A (001) slab of alpha-cristobalite SiO2 (space group P4_12_12, #92) (8.7 Å thick) was studied in MACE-MPA-0 (machine-learned potential), where its surface energy equals 1.9 J/m2. When SiO2 (amorphous) is measured, the mean surface energy is 0.26 J/m² (296 K, total surface energy (enthalpy), heat of solution). Within LDA, a (10-10) slab of Co2NiSi6 (space group P-3m1, #164) (13.1 Å thick) (remark: doubtful: it includes the strain energy of another functional's geometry) is found to have a surface energy of 2.2 J/m2.